DFT results

LDA gives Mn2N (P63/mmc) (at 4 GPa) a density of states within about 0.2 eV of the Fermi level of 0.817 states/eV per atom.